First-principles data

Q: What does B2GP-PLYP-D3(BJ)//ωB97X-D3(BJ) give for the gas-phase ion-pair formation e⁻ + AlMe2Ph → AlMePh⁺ + CH3⁻ + e⁻ (remark: not checked against measurements)?
A: The thermochemical onset at 0 K is 9.56 eV.

Task: estimate the B2GP-PLYP-D3(BJ)//ωB97X-D3(BJ) result for the gas-phase ion-pair formation e⁻ + Rh(CNMe) → Rh⁺ + CNMe⁻ (as loosely held pieces) + e⁻ (CNMe: methyl isocyanide) (remark: not checked against measurements; an atom's spin-orbit lowering may be too small).
Answer: thermochemical onset at 0 K 9.89 eV

Task: estimate the CCSD(T)//ωB97X-D3(BJ) result for the gas-phase dissociative ionization e⁻ + CH2FCHF → CH2FCH + F⁺ + 2 e⁻ (parent molecule: 1,2-difluoroethyl radical) (remark: not checked against measurements; a ground state's spin is unsure).
Answer: thermochemical onset at 0 K 22.49 eV

Q: What does B2GP-PLYP-D3(BJ)//ωB97X-D3(BJ) give for the gas-phase dissociative electron attachment e⁻ + InMe2(OH) → InMe2 + OH⁻ (remark: not checked against measurements)?
A: The thermochemical onset at 0 K is 2.23 eV.

Q: What does B2GP-PLYP-D3(BJ)//ωB97X-D3(BJ) give for the reaction CF3CH=CHCF3(g) + e⁻ → CF3CHCHCF2(g) + F⁻(g) (parent molecule: (E)-1,1,1,4,4,4-hexafluoro-2-butene) (remark: not checked against measurements)?
A: The thermochemical onset at 0 K is 1.40 eV.

Task: estimate the ωB97M-V//ωB97X-D3(BJ) result for the gas-phase dissociative ionization e⁻ + Hf(NMe2)2(OiPr) → Hf(NMe2)2⁺ + OiPr + 2 e⁻ (remark: not checked against measurements).
Answer: thermochemical onset at 0 K 10.82 eV

Q: What does B2GP-PLYP-D3(BJ)//ωB97X-D3(BJ) give for the gas-phase dissociative electron attachment e⁻ + CH2FCF3 → CH2FCF2 + F⁻ (parent molecule: 1,1,1,2-tetrafluoroethane) (remark: not checked against measurements)?
A: The thermochemical onset at 0 K is 1.91 eV.

Q: What does PBE0-D3(BJ)//ωB97X-D3(BJ) give for the gas-phase ion-pair formation e⁻ + SbH2(OMe) → SbH(OMe)⁺ + H⁻ + e⁻ (remark: not checked against measurements)?
A: The thermochemical onset at 0 K is 9.81 eV.

Q: What does B2GP-PLYP-D3(BJ)//ωB97X-D3(BJ) give for the gas-phase dissociative electron attachment e⁻ + nOctSH → CH3CH2CH2CH2CH2CH2CH2CH2⁻ + SH (parent molecule: 1-octanethiol) (remark: not checked against measurements)?
A: The thermochemical onset at 0 K is 3.13 eV.

Task: estimate the CCSD(T)//ωB97X-D3(BJ) result for the gas-phase dissociative electron attachment e⁻ + SH(NEt2) → SH⁻ + NEt2 (remark: not checked against measurements).
Answer: thermochemical onset at 0 K 0.25 eV

Q: What does PBE0-D3(BJ)//ωB97X-D3(BJ) give for the gas-phase dissociative ionization e⁻ + GaMe2(NMe2) → GaMe2⁺ + NMe2 + 2 e⁻ (remark: not checked against measurements)?
A: The thermochemical onset at 0 K is 9.18 eV.

Q: What does ωB97M-V//ωB97X-D3(BJ) give for the gas-phase ion-pair formation e⁻ + AlPhCl → AlPh⁺ + Cl⁻ + e⁻ (remark: not checked against measurements)?
A: The thermochemical onset at 0 K is 7.47 eV.

Q: What does ωB97M-V//ωB97X-D3(BJ) give for the gas-phase dissociative ionization e⁻ + Ni(CO)(CNMe) → Ni(CNMe) + CO⁺ + 2 e⁻ (CNMe: methyl isocyanide) (remark: not checked against measurements)?
A: The thermochemical onset at 0 K is 16.16 eV.

Task: estimate the B2GP-PLYP-D3(BJ)//ωB97X-D3(BJ) result for the gas-phase dissociative ionization e⁻ + C2Cl4 → CCl2⁺ + CCl2 + 2 e⁻ (parent molecule: tetrachloroethylene) (remark: this method's mean absolute error is over its lab check's limit).
Answer: thermochemical onset at 0 K 14.08 eV

Q: What does r²SCAN-D4//ωB97X-D3(BJ) give for the gas-phase ion-pair dissociation e⁻ + NiCl2(AsH3) → NiCl(AsH3)⁺ + Cl⁻ + e⁻ (remark: not checked against measurements; an electronic state is unsure)?
A: The thermochemical onset at 0 K is 7.72 eV.

Task: estimate the CCSD(T)//ωB97X-D3(BJ) result for the gas-phase dissociative ionization e⁻ + ScCp → Sc⁺ + Cp + 2 e⁻ (remark: not checked against measurements).
Answer: thermochemical onset at 0 K 10.17 eV

Task: estimate the B2GP-PLYP-D3(BJ)//ωB97X-D3(BJ) result for the gas-phase dissociative ionization e⁻ + WO2Me → WO2 + CH3⁺ + 2 e⁻ (remark: not checked against measurements).
Answer: thermochemical onset at 0 K 13.17 eV

Q: What does ωB97M-V//ωB97X-D3(BJ) give for the gas-phase EI fragmentation pathway TiCl3Br + e⁻ → TiCl2Br + Cl⁺ + 2e⁻ (remark: not checked against measurements)?
A: The thermochemical onset at 0 K is 16.59 eV.

Task: estimate the PBE0-D3(BJ)//ωB97X-D3(BJ) result for the SiI + H⁻ channel of DEA to gaseous SiHI (remark: not checked against measurements).
Answer: thermochemical onset at 0 K 2.31 eV

Q: What does CCSD(T)//ωB97X-D3(BJ) give for the gas-phase dissociative electron attachment e⁻ + LaH(vinyl)2 → LaH(vinyl) + C2H3⁻ (remark: not checked against measurements)?
A: The thermochemical onset at 0 K is 2.70 eV.

Task: estimate the PBE0-D3(BJ)//ωB97X-D3(BJ) result for the gas-phase dissociative ionization e⁻ + TeH(iPr) → TeH⁺ + iPr + 2 e⁻ (remark: not checked against measurements).
Answer: thermochemical onset at 0 K 11.05 eV

Q: What does ωB97M-V//ωB97X-D3(BJ) give for the gas-phase ion-pair formation e⁻ + BMe2(OMe) → BMe(OMe)⁺ + CH3⁻ + e⁻ (remark: not checked against measurements)?
A: The thermochemical onset at 0 K is 9.96 eV.

Task: estimate the B2GP-PLYP-D3(BJ)//ωB97X-D3(BJ) result for the Fe(CO)4 + F⁻ channel of DEA to gaseous FeF(CO)4 (remark: not checked against measurements; a ground state's spin is unsure; spin-contaminated).
Answer: thermochemical onset at 0 K 0.41 eV

Q: What does PBE0-D3(BJ)//ωB97X-D3(BJ) give for the gas-phase dissociative ionization e⁻ + n-C3F7 → C2F4 + CF3⁺ + 2 e⁻ (parent molecule: heptafluoropropyl radical) (remark: not checked against measurements)?
A: The thermochemical onset at 0 K is 10.80 eV.

Q: What does B2GP-PLYP-D3(BJ)//ωB97X-D3(BJ) give for the gas-phase dissociative electron attachment e⁻ + GeH2(NMe2) → GeH(NMe2) + H⁻ (remark: not checked against measurements)?
A: The thermochemical onset at 0 K is 1.11 eV.

Q: What does B2GP-PLYP-D3(BJ)//ωB97X-D3(BJ) give for the gas-phase dissociative ionization e⁻ + Si(NMe2)2 → Si(NMe2)⁺ + NMe2 + 2 e⁻ (remark: not checked against measurements)?
A: The thermochemical onset at 0 K is 9.87 eV.

Q: What does ωB97M-V//ωB97X-D3(BJ) give for the gas-phase dissociative ionization e⁻ + Ir(CO)(N2) → Ir(CO) + N2⁺ + 2 e⁻ (remark: not checked against measurements; unsure, as CCSD(T) disagrees)?
A: The thermochemical onset at 0 K is 17.02 eV.

Task: estimate the ωB97M-V//ωB97X-D3(BJ) result for the gas-phase ion-pair formation e⁻ + AlPhCl → AlCl⁻ + Ph⁺ + e⁻ (remark: not checked against measurements).
Answer: thermochemical onset at 0 K 9.81 eV

Q: What does PBE0-D3(BJ)//ωB97X-D3(BJ) give for the gas-phase dissociative electron attachment e⁻ + PtCl2(CO) → PtCl2⁻ + CO (remark: not checked against measurements)?
A: The thermochemical onset at 0 K is -1.67 eV.

Q: What does r²SCAN-D4//ωB97X-D3(BJ) give for dissociative electron attachment to gas-phase GeCl2(OH)2 yielding GeCl(OH)2⁻ + Cl (remark: not checked against measurements)?
A: The thermochemical onset at 0 K is 0.97 eV.

Q: What does r²SCAN-D4//ωB97X-D3(BJ) give for the gas-phase dissociative ionization e⁻ + AlCl2(OEt) → AlCl2⁺ + OEt + 2 e⁻ (remark: not checked against measurements; a structure keeps a stray imaginary mode)?
A: The thermochemical onset at 0 K is 12.48 eV.

Q: What does PBE0-D3(BJ)//ωB97X-D3(BJ) give for the gas-phase dissociative electron attachment e⁻ + ZnEt(OMe) → ZnEt + OCH3⁻ (remark: not checked against measurements)?
A: The thermochemical onset at 0 K is 2.06 eV.